When the gas-phase ion-pair formation e⁻ + CoCp(CO) → Co(CO)⁺ + Cp⁻ + e⁻ is calculated with PBE0-D3(BJ)//ωB97X-D3(BJ) (remark: not checked against measurements), the thermochemical onset at 0 K is 8.90 eV.
We ran PBE0-D3(BJ)//ωB97X-D3(BJ) on dissociative ionization of gaseous MoOCl into MoO + Cl⁺ + 2 e⁻ by electron impact (remark: not checked against measurements) and found that its thermochemical onset at 0 K is 17.63 eV.
When the ionizing electron–IrF2(NH2) collision in the gas phase that yields the IrF2 cation, a neutral NH2 fragment and 2 free electrons is calculated with ωB97M-V//ωB97X-D3(BJ) (remark: not checked against measurements), the thermochemical onset at 0 K is 13.16 eV.
We ran PBE0-D3(BJ)//ωB97X-D3(BJ) on the gas-phase dissociative ionization e⁻ + InClBr → InBr⁺ + Cl + 2 e⁻ (remark: not checked against measurements) and found that its thermochemical onset at 0 K is 11.13 eV.
We ran PBE0-D3(BJ)//ωB97X-D3(BJ) on the gas-phase ion-pair formation e⁻ + AsH(iPr) → AsH⁻ + iPr⁺ + e⁻ (remark: not checked against measurements) and found that its thermochemical onset at 0 K is 8.59 eV.
We ran ωB97M-V//ωB97X-D3(BJ) on the gas-phase dissociative ionization e⁻ + Fe(OH)(Me-amd) → Fe(OH)⁺ + Me-amd + 2 e⁻ (Me-amd: N,N'-dimethylacetamidinato) (remark: not checked against measurements) and found that its thermochemical onset at 0 K is 11.61 eV.
When the gas-phase dissociative ionization e⁻ + TiOI2 → TiI2⁺ + O + 2 e⁻ is calculated with PBE0-D3(BJ)//ωB97X-D3(BJ) (remark: not checked against measurements), the thermochemical onset at 0 K is 14.06 eV.
We ran ωB97M-V//ωB97X-D3(BJ) on the gas-phase dissociative ionization e⁻ + GeCl2(PMe3) → GeCl(PMe3)⁺ + Cl + 2 e⁻ (remark: not checked against measurements) and found that its thermochemical onset at 0 K is 10.03 eV.